Simulation summary

Crystal & Space group & Functional & Result \\
\hline
Al1 Pt6 Rh1 & P4/mmm & r2SCAN & ε″ (interband, 0.5 eV) 114; ε″ (interband, 0.75 eV) 68; ε″ (interband, 1 eV) 49; ε″ (interband, 1.25 eV) 42; ε″ (interband, 1.5 eV) 37; ε″ (interband, 2 eV) 27 \\
Y4AgAl3 & P4/mmm & r2SCAN & ε″ (interband, 0.5 eV) 32; ε″ (interband, 0.75 eV) 25; ε″ (interband, 1 eV) 30; ε″ (interband, 1.25 eV) 27; ε″ (interband, 1.5 eV) 29; ε″ (interband, 2 eV) 27 \\
Ga1 Ir2 Mg1 & P4/mmm & r2SCAN & ε″ (interband, 3 eV) 12; ε″ (interband, 5 eV) 6.7 \\
Sc4Ir2ZnGa & R-3m & r2SCAN & ε″ (interband, 0.5 eV) 48; ε″ (interband, 0.75 eV) 35; ε″ (interband, 1 eV) 36; ε″ (interband, 1.25 eV) 24; ε″ (interband, 1.5 eV) 16; ε″ (interband, 2 eV) 8.2 \\
Pt2ZnIn2 & Immm & r2SCAN & ε″ (interband, 0.5 eV) 39; ε″ (interband, 0.75 eV) 26; ε″ (interband, 1 eV) 25; ε″ (interband, 1.25 eV) 15; ε″ (interband, 1.5 eV) 10; ε″ (interband, 2 eV) 7.8 \\
ScCuGe & Pnma & r2SCAN & ε″ (interband, 3 eV) 14; ε″ (interband, 5 eV) 9.2 \\
Al1 Ru2 Sc1 & Imm2 & r2SCAN & ε″ (interband, 0.5 eV) 15; ε″ (interband, 0.75 eV) 27; ε″ (interband, 1 eV) 40; ε″ (interband, 1.25 eV) 42; ε″ (interband, 1.5 eV) 33; ε″ (interband, 2 eV) 23 \\
Ba2 In4 Pd1 Pt3 & P$\bar{4}$m2 & r2SCAN & ε″ (interband, 0.5 eV) 61; ε″ (interband, 0.75 eV) 39; ε″ (interband, 1 eV) 32; ε″ (interband, 1.25 eV) 25; ε″ (interband, 1.5 eV) 21; ε″ (interband, 2 eV) 13 \\